First-principles data

| formula | case | method | remark | result |
|---|---|---|---|---|
| amorphous In-Ga oxide (In:Ga = 2:1) | O atom (bonded to 2 In and 1 Ga; 3.35 Å from the defect) at an O vacancy holding one H (charge -1; as H on metal; the missing O was bonded to 3 In and 1 Ga; nearest metals In at 1.7 Å, Ga at 2.2 Å, In at 2.2 Å, Ga at 2.5 Å and Ga at 3.5 Å) | DFT-r2SCAN | such values missed their lab check; a learned potential made the glass; metals trap two of the electrons, and in HSE06 such forms are almost never as stable as charge +1 | nuclear quadrupole coupling constant C_Q of ¹⁷O 4.61 MHz; electric-field-gradient (EFG) asymmetry η 0.29 |
| amorphous InGaZnO4 (cooled at 3 K/ps) | O atom (bonded to 1 In, 1 Ga and 2 Zn; 3.78 Å from the defect) at interstitial H (charge -1; as a hydroxyl; nearest metals Zn at 2.3 Å, Zn at 2.6 Å, Zn at 2.6 Å, In at 2.7 Å and Zn at 2.9 Å) | LAK on r2SCAN geometries | such values missed their lab check; a learned potential made the glass; metals trap two of the electrons, and in HSE06 such forms are almost never as stable as charge +1; includes a lasting rearrangement of the glass | nuclear quadrupole coupling constant C_Q of ¹⁷O -2.97 MHz |
| a-In–Ga–Zn–O with cation ratio In:Ga:Zn = 2:2:1 | O atom (bonded to 4 In; to 4 In and 1 Ga without the defect; 2.98 Å from the defect) at interstitial H (charge -1; as a hydroxyl; nearest metals Zn at 2.6 Å, In at 2.7 Å, In at 2.8 Å, In at 3.0 Å and Ga at 3.2 Å) | DFT-r2SCAN | such values missed their lab check; a learned potential made the glass; metals trap two of the electrons, and in HSE06 such forms are almost never as stable as charge +1; includes a lasting rearrangement of the glass | nuclear quadrupole coupling constant C_Q of ¹⁷O 4.95 MHz; electric-field-gradient (EFG) asymmetry η 0.45 |
| non-crystalline In-Ga oxide of metal composition In:Ga = 1:1 | O atom (bonded to 2 In and 1 Ga; 3.62 Å from the defect) at interstitial H (charge -1; as a hydroxyl; nearest metals In at 2.4 Å, Ga at 2.5 Å, In at 2.5 Å, In at 2.7 Å and Ga at 3.0 Å) | HSE06 on r2SCAN geometries | such values missed their lab check; a learned potential made the glass; metals trap two of the electrons, and in HSE06 such forms are almost never as stable as charge +1; includes a lasting rearrangement of the glass | nuclear quadrupole coupling constant C_Q of ¹⁷O 5.03 MHz |